First-principles data

dimerized Si(100) (2×1) with a monolayer of Cl, one on each dimer atom, surface Si atom (bonded to Cl and 2 Si, and to O of the adsorbate; 1.9 Å below the adsorbate-free surface's top heavy atom) beside reacted EtCOOH (inserted into a surface Si-Si bond), adsorbate coverage of 0.85 per nm² by r2SCAN on r2SCAN+rVV10 geometries (remark: other products may be lower) => Bader charge of Si (ground state) 1.36 e, Bader charge of Si (with the core hole, counting its charge) 0.63 e
bare NiSi(010), in the setting Pnma, whose b is the shortest axis, surface Si atom (bonded to 4 Ni and Si, and to C of the adsorbate; 0.1 Å above the adsorbate-free surface's top heavy atom) beside reacted EtCOOH (split into C3H5O (on Ni and Si) and OH (on Si)), coverage 0.89 per nm² by r2SCAN on r2SCAN+rVV10 geometries (remark: the thin slab distorts; the surface is metastable, as it has a lower form; other products may be lower) => Bader charge of Si (ground state) 1.02 e, Bader charge of Si (with the core hole, counting its charge) 0.18 e
amorphous SiO2 bearing 4.1 silicon-bound CH3 groups per square nanometer, surface Si atom (bonded to 4 O, and to O of the adsorbate; 3.3 Å below the adsorbate-free surface's top heavy atom) beside intact adsorbed Hf(OMe)4, adsorbate coverage of 0.69 per nm² by r2SCAN on r2SCAN+rVV10 geometries (remark: one small patch, and a learned potential made the glass) => Bader charge of Si (ground state) 3.24 e, Bader charge of Si (with the core hole, counting its charge) 3.41 e
a-Si3N4 with 4.3 NH2/nm² and 4.3 NH/nm², surface Si atom (bonded to 3 N, and to C of the adsorbate; 2.4 Å below the adsorbate-free surface's top heavy atom) beside reacted CO (inserted into a surface Si-N bond), adsorbate coverage of 0.86 per nm² by r2SCAN on r2SCAN+rVV10 geometries (remark: one small patch, and a learned potential made the glass; the surface is metastable, as it has a lower form; other products may be lower) => Bader charge of Si (ground state) 3.01 e, Bader charge of Si (with the core hole, counting its charge) 2.73 e
4H-silicon carbide, nearest-neighbor H_i–O_C pair, 4H host, defect of charge +1 at the C site having 4 Si atoms between 1.88 and 1.90 Å away by DFT-r2SCAN => Bader charge of Si (one atom 1.6 Å from the defect's centre) 2.75 e, Bader charge of Si (one atom 2.0 Å from the defect's centre) 2.67 e, Bader charge of Si (mean over 2 atoms 2.3 Å from the defect's centre) 2.81 e, Bader charge of C (mean over 2 atoms 2.7 Å from the defect's centre) -2.70 e, Bader charge of C (mean over 4 atoms 3.0 Å from the defect's centre) -2.73 e, Bader charge of C (one atom 3.1 Å from the defect's centre) -2.70 e